DFT results

HSE06 predicts that orthorhombic intermetallic Ag4Zn in Immm, #71 has a formation energy from the elements of 0.0 eV/atom.
HSE06 gives tetragonal silver yttrium sulfide (AgYS2) in I4_1/amd, #141 an electron band mass of 0.27 m0.
PET-OMAD-S (machine-learned potential) gives orthorhombic lanthanum platinum silicide (La2PtSi3) in Imm2, #44 an incompressibility of 102 GPa.
HSE06 predicts that RaP2O6 in P-31m has a calculated Eg^dir of 6.361 eV.
PBEsol+U+SOC predicts that Li2MnSnSe4 in I-4 has a hole eff. mass (directional harmonic avg.) of 0.561 m0, a largest atomic spin magnetic moment of 4.567 Bohr magnetons and a largest single-atom μ_orb (magnitude) of 0.006 Bohr magnetons.
r²SCAN predicts that orthorhombic intermetallic W2Ti in Cmmm, #65 has an electronic DOS in a window of about ±0.2 eV centered on the Fermi energy of 1.081 states/eV per atom, an orientationally averaged unscreened plasma frequency of 6.549 eV and an orientation-averaged ρλ product of 6.124 10⁻¹⁶ Ω m².
PET-OMat-S (machine-learned potential) gives orthorhombic intermetallic V6Mo3MnCr2 in Cmmm, #65 (+2.4% uniaxial strain along [010]) (remark: without LO-TO splitting) a highest optical phonon frequency at Γ of 316 1/cm.
SevenNet-0 (machine-learned potential) predicts that Ta2Ti4CN2 in C2 has a formation energy from the elements of -1.1 eV/atom.